Computed values

- cleavage of the Si–Ge bond by aqueous HF2⁻ in the Si(OH)2F-GeH3 cluster model of SiGe, 3 added explicit waters, c(etchant) = 1 mol/L, along the associative path: ωB97M-V/SMD//B3LYP-D4 (remark: this method missed its lab check; the change with temperature is unreliable; ωB97M-V's barriers for Ge and SiGe are far above those from measured etch rates) free energy of activation ΔG_act (80 °C, max. rise from reactants or any prior minimum) 50.9 kJ/mol, log10(k_Eyring/s⁻¹) per bond at 80 °C with 1 mol/L etchant 5.3
- Ti at the (114)[1-10] Σ9 STGB of fcc Rh, on Rh sites, solute coverage 3.26 atoms/nm²: r²SCAN closest Ti-Ti approach 2.69 Å, shortest titanium-rhodium distance 2.73 Å, Bader charge of the Ti solute 1.37 e, dilation normal to the GB plane relative to the clean GB 0.04 Å
- SiHF2* → SiF2* + H* on Si-terminated HfSi(210) (b < c < a): harmonic transition-state theory on r2SCAN+rVV10//rev-vdW-DF2 (remark: the same calculation in rev-vdW-DF2 missed its lab check on barriers) decadic logarithm of the forward rate coefficient in s⁻¹ at 200 °C 10.7, decadic logarithm of the forward rate coefficient in s⁻¹ at 300 °C 11.1, decadic logarithm of the forward rate coefficient in s⁻¹ at 400 °C 11.4, log10 of the reverse rate constant in s⁻¹ at 300 °C, per site at unit coverages 11.8
- NiSi2 (Fm-3m), Rh migration by the vacancy mechanism, on Si's site, paired with a vacancy of Si: PBEsol on r2SCAN geometries (remark: not checked against measurements; a lower, disordered structure isn't counted; may not be converged with the cell's size) solute–vacancy binding energy (positive = attractive) -0.34 eV
- O/W(110) (2×1), θ = 0.5 ML, threefold-hollow adsorption, recoil ejection of O from the surface, velocity given to the outermost O atom at 50° from the outward normal, random unshadowed azimuth, O-W bonds to the surface: 3, 1.13 nm² cell, T = 0 K: PBEsol on r2SCAN geometries (remark: the same calculation in r2SCAN missed its lab check on differences between elements' cohesive energies) energy required to fully detach neutral O without re-optimisation of any atomic positions 7.95 eV
- initially bare ZrN(100), after replacing 4.8 N per nm² by 3 F each, removal of one surface atom as NF3(g), surface area of 0.84 nm² per cell: r2SCAN+rVV10 (remark: not checked against measurements; a rebuilt layer, which a real surface needn't reach; an upper bound; its electronic state is in doubt; r2SCAN+rVV10's magnetism here may be an artefact) removal energy of the most easily removed site found, with surface species providing any ligands 17.75 eV
- amorphous In-Ga-Zn-O (In:Ga:Zn = 2:3:1), O atom (bonded to 1 In and 2 Ga at 1.86 to 2.11 Å), defect-free, melt-quenched sample 3: r²SCAN (remark: such values missed their lab check; a learned potential made the glass) oxygen-17 quadrupolar coupling C_Q 5.93 MHz, quadrupolar asymmetry 0.62
- Co (P63/mmc), free-standing 1.52 nm diameter [2-1-10] nanowire, 43 atoms per repeat, 300 K, current along the wire: GGA-PBEsol (remark: not checked against measurements; a lower magnetic state may have been missed) G_ball 28.5 G₀, specific ballistic conductance Gb/A 1.22 ×10¹⁵ S/m², ratio of ballistic conductance per cross-sectional area to that of the bulk 1.09, bulk-normalized conductivity (CRTA, same τ as bulk) 1.08, majority-spin fraction of the ballistic conductance 43 %
- pristine bixbyite-type In2O3(111), O atom (bonded to Mo, and to In of the surface) of intact adsorbed MoO2Cl2, adsorbate coverage of 0.56 per nm²: PBEsol ΔSCF on r2SCAN+rVV10 geometries (remark: its lab check passed, but had no case like this; at best metastable, as a reacted form is lower; less sure, as electrons probably drifted into a level that the hole pulls down) O 1s BE (vs. E_vac of the adsorbate-free surface, one-point calibration to experiment) 536.47 eV, O 1s binding energy shift relative to the substrate peak 1.36 eV
- hydroxylated m-HfO2(-111) slab carrying 2.3 terminal OH and 2.3 bridging OH groups per square nanometre, reaction O-H* + ZrBr4 → O-ZrBr3* + HBr (first ligand exchange), in-plane supercell area of 1.31 nm²: HSE06-D3(BJ)//r2SCAN+rVV10 (remark: not checked against measurements; includes a rearrangement of the surface; other bonds change too) reactant adsorption energy (negative if bound) -3.43 eV
- gas-phase formation of IrH(CO)3 and SiH3SiH2Cl from IrCl(CO)3 and Si2H6 via ligand exchange: transition-state theory with Eckart tunneling on PBE0-D3(BJ)//ωB97X-D3(BJ) (remark: not checked against measurements) log₁₀ of the second-order rate constant (cm³ molecule⁻¹ s⁻¹) in the infinite-pressure limit at 100 °C -19.2, log₁₀ of the second-order rate constant (cm³ molecule⁻¹ s⁻¹) in the infinite-pressure limit at 200 °C -18.4, log₁₀ of the second-order rate constant (cm³ molecule⁻¹ s⁻¹) in the infinite-pressure limit at 300 °C -17.8, log₁₀ of the second-order rate constant (cm³ molecule⁻¹ s⁻¹) in the infinite-pressure limit at 400 °C -17.3
- Y interstitial in a-W64B20N16, starting positions at the largest voids, after relaxation, mean over sites: r²SCAN (remark: a learned potential made the glass) Bader effective charge of Y at the easiest hop's saddle, positive for electron loss 1.57 e, atoms-in-molecules (AIM) volume of Y at the saddle of the easiest diffusion jump 12.7 Å3, μ(Y) at the saddle point, lowest-barrier hop 0 μB, first-neighbor distance of Y at the saddle of the hop with the lowest activation energy 2.21 Å
- the reaction Al(CH3)3* → Al(CH3)2* + CH3* on Al/Ir-terminated IrAl(110) precovered with 2.9 PF3 per nm², 1.02 nm² cell: RPBE//rev-vdW-DF2 (remark: no saddle, as the path falls straight to the products) top of the proposed energy profile, with the gas-phase reactant as the zero of energy 0.36 eV
- amorphous In-Ga-Zn-O (In:Ga:Zn = 1:3:6), O atom (bonded to 1 Ga and 2 Zn; 2.99 Å from the defect) at an O vacancy (charge 0; the missing O was bonded to 1 Ga and 3 Zn; nearest metals Ga at 1.6 Å, Zn at 1.6 Å, Zn at 2.1 Å, Zn at 2.4 Å and Ga at 3.4 Å): HSE06 on r2SCAN geometries (remark: such values missed their lab check; a learned potential made the glass) oxygen-17 quadrupolar coupling C_Q 5.15 MHz
- the reaction AlH3(N(CH3)3)* → AlH3* + N(CH3)3* on Al-terminated RuAl(100) precovered with 1.9 dmbd per nm², 1.61 nm² cell, dmbd: 2,3-dimethylbutadiene: rev-vdW-DF2 (remark: this method missed its lab check on clean surfaces' barriers; only an estimate, as no saddle converged; the clean surface's cell may differ in width) difference in gas-referenced transition-state energy between the covered and clean surfaces (covered − clean) 0.36 eV
- hydroxyl-covered (0001) face of hexagonal La2O3 with an areal density of 10.0 OH nm⁻², reaction O-H* + O-La(C5H5)2* → (O)2La(C5H5)* + CpH (later ligand exchange; following O-H* + LaCp3 → O-La(C5H5)2* + CpH; the grafted La is bonded to one O and two OH of the surface), A = 1.20 nm² per surface cell: r2SCAN+rVV10 product-state bond length of the newly formed La–O bond 2.30 Å